Computed values

Crystal	Case	Method	Remark	Result
interstitial Ga in densified vitreous SiO2	charge state 0, averaged over the lowest-energy site in each cell	r²SCAN	this method missed its lab check; the glass is a bond-switching model	dNN of Ga 2.25 Å
elementary step SiH2I2* → SiHI2* + H* on CoSi(100) (Co/Si termination, I precoverage 5.1 nm⁻²)	slab area 1.17 × 10⁻¹⁴ cm² per cell	optB88-vdW//rev-vdW-DF2	the same calculation in rev-vdW-DF2 missed its lab check on clean surfaces' barriers; it may split as it lands; the layer rearranges into a higher form than its reference, and a lower one may exist; the search may have missed a lower arrangement of the layer	forward activation barrier from the adsorbed reactant 0.59 eV
(0001) surface of β-Si3N4 bearing 6.0 NH2 and 6.0 NH per square nanometer	band of the rock of NH2 bonded to two Si (one mode per cell) at the reacting site before the step N-MoF5* + N2H4 → N-MoF4(NHNH2)* + HF (earlier: MoF6 binds at N-H and loses F as HF; one surface proton had also moved), computational cell 1.5 nm² in area	r2SCAN+rVV10	not checked against measurements	infrared band strength per cell for out-of-plane polarisation 3.6 km/mol
rutile TiO2 with 1 Pb for Ti and 2 Ta for Ti in 16 formula units	lowest arrangement found, stress-free, space group P1	r2SCAN+rVV10	not checked against measurements; the rutile cell can't hold a distortion that may lower it	O contribution to the valence band maximum 0.43; Pb contribution to the valence band maximum 0.34; Ti contribution to the valence band maximum 0.21; Ti-projected weight of the conduction band edge 0.92; O-projected weight of the conduction band edge 0.06